{"formula": "Al2CS", "sg": "P-4m2", "xc": "PET-OMat-S (machine-learned potential)", "formation energy from the elements [eV per atom]": -0.55}